InP (space group F-43m) doped with Sc to 1.2×10²¹ cm⁻³ (6.25% substitution of In), periodic doping, neutral charge state, lattice vectors held at pristine r2SCAN+rVV10 values, SOC off; r2SCAN meta-GGA (remark: not checked against measurements); number of mobile carriers per dopant in the bands of the host: 0.00